## Al2CuBa2 (space group R-3m, rhombohedral)
MACE-MPA-0 (machine-learned potential) results
elastic stiffness constant C44: 0.69 GPa
ν (Hill average): 0.276